Computed values

- CH3CHI* → CH3CH* + I* on Cu(111): harmonic transition-state theory on rev-vdW-DF2 (remark: this method missed its lab check on barriers) log10(kf/s⁻¹) at 200 °C 12.0, log10(kf/s⁻¹) at 300 °C 12.2, log10(kf/s⁻¹) at 400 °C 12.3, log10(k_rev/s⁻¹) at 300 °C, per site at unit coverages 5.3
- bare Ru(0001), reaction Hf(MeCp)2Me(OMe) → C14H19HfO* + H* (by C-H scission; Hf(MeCp)2Me(OMe) = methoxo(methyl)bis(methylcyclopentadienyl)hafnium) at a full inhibitor layer of butanal (bound by butanal → C4H7O* + ½ H2; 3.8 per nm²), less one molecule per cell,, 1.57 nm² cell, gas at 10 Pa: transition-state theory on r2SCAN+rVV10 (remark: not checked against measurements; assumes that the H is carried off; with estimated vibrations) log10 of the site-normalized net reaction rate in s⁻¹ at 150 °C, with competing channels neglected -1.7, log10 of the site-normalized net reaction rate in s⁻¹ at 250 °C, with competing channels neglected -2.2, log10 of the site-normalized net reaction rate in s⁻¹ at 350 °C, with competing channels neglected -2.5
- dehydrated amorphous SiO2 surface exposing strained silicon atoms and bearing 1.4 free OH groups per square nanometer, C atom (bonded to 3 H and Al; C-Al 1.95 Å) of intact adsorbed AlMe2(OiPr), surface concentration Γ = 0.69 nm⁻²: r2SCAN+rVV10 (remark: one small patch, and a learned potential made the glass; the surface is metastable, as it has a lower form; at best metastable, as a reacted form is lower) length of the shortest carbon–hydrogen bond 1.09 Å, longest C–H bond 1.10 Å, height relative to the topmost heavy atom of the surface before adsorption 2.0 Å
- a shorted capacitor of wurtzite AlN (0001) between Ir(001) electrodes, 8 cation planes thick, fcc Ir strained to fit the film, abrupt single-domain model: r2SCAN+rVV10 (remark: not checked against measurements) P⊥(mid-film)/P⊥(bulk) 101 %
- gas-phase reaction AlH2(iPr-amd) → AlH2(CH3) + CH3CH(CH3)NCNCH(CH3)CH3, iPr-amd: N,N'-diisopropylacetamidinate: ωB97M-V//PBE0-D3(BJ) (remark: this method missed its lab check on main-group barriers; the saddle lies below the separated products; a bond opens before this saddle, over an unknown barrier) single-step activation enthalpy at 298 K 252.0 kJ mol⁻¹
- Pt/h-BN free-standing monolayer with a pentagon-heptagon grain boundary, tilt angle 21.8°, homoelemental N-N bonds (one Pt atom): RPBE on r2SCAN+rVV10 geometries (remark: the same calculation in r2SCAN+rVV10 missed its lab check) maximum binding energy over all sites, relative to the free atom (positive = bound) 1.72 eV, saddle-point energy for passing through, measured from the free-atom limit 0.62 eV, energy relative to an adatom on the pristine sheet at its deepest site -0.69 eV, ΔETS for passing through the sheet (ref. adatom on pristine sheet) 1.65 eV
- amorphous In-Ga-Zn oxide (In:Ga:Zn = 2:1:1), O atom (of a hydroxyl; neighbours Zn at 2.01 Å (which has 4 O), In at 2.29 Å (6 O), In at 2.40 Å (5 O); H at 0.993 Å; 0.99 Å from the defect) at interstitial H (charge +1; as a hydroxyl; nearest metals Zn at 2.3 Å, Zn at 2.3 Å, In at 2.6 Å, Ga at 2.8 Å and In at 3.0 Å): r2SCAN with half a core hole (remark: such values missed their lab check; a learned potential made the glass) ΔE_onset (O K-edge XAS, relative to the same atom without the defect) 1.80 eV, O K-edge XANES centroid shift (same atom, with defect minus without) 1.75 eV
- amorphous InGaZnO4 of low density (5.24 g/cm³), O atom (bonded to 2 In and 2 Zn; 3.61 Å from the defect) at an O vacancy holding two H (charge +2; as one H on metal and a hydroxyl; the missing O was bonded to 2 Ga and 2 Zn; nearest metals Ga at 1.8 Å, Ga at 1.9 Å, Zn at 2.6 Å, Zn at 3.4 Å and Zn at 3.6 Å): HSE06 on r2SCAN geometries (remark: such values missed their lab check; a learned potential made the glass; includes a lasting rearrangement of the glass) ¹⁷O quadrupolar coupling constant C_Q -3.07 MHz
- F-43m phase of GaAs with Zn-for-Ga substitution at 6.25% of the Ga positions (doping level 1.4×10²¹ cm⁻³), non-SOC calculation, ordered array of neutral impurities, host at its undoped r2SCAN lattice constants: LAK on r2SCAN geometries (remark: not checked against measurements) Fermi energy below the valence band edge for jellium doping of the pure host to the same hole density 0.340 eV
- BN(C(CH3)(NCH3))(CH3)* → Me-amd* + B* on Ni(111), Me-amd: N,N'-dimethylacetamidinate: optB88-vdW//rev-vdW-DF2 (remark: the same calculation in rev-vdW-DF2 missed its lab check) activation energy from the adsorbed reactant 1.76 eV
- dissociation of MoOI* into MoI* and O* on Si-terminated hexagonal MoSi2(10-11): RPBE//rev-vdW-DF2 (remark: this method puts whole depositions too far uphill) reaction energy with each species adsorbed separately -0.29 eV
- near-interfacial V_O in an amorphous SiO2/InGaZnO4 bilayer, both layers amorphous, 3.1 Å into the amorphous InGaZnO4 from interface 2, total charge 0, reaction: the O vacancy + H2 → 2 H on its cations: r2SCAN+rVV10 (remark: one path at one site in one model; an end point may not be fully relaxed; the path dips below its start; the reactants have a lower arrangement; not checked against measurements) energy change from the isolated neutral site and gaseous H2 to the initial state 1.05 eV